DFT results

When triclinic MgAs$_4$O$_8$ (P$\bar{1}$, triclinic) is calculated with r2SCAN meta-GGA, the frequency of the lowest Γ-point optical mode (negative values denote imaginary frequencies) is -200.1 1/cm.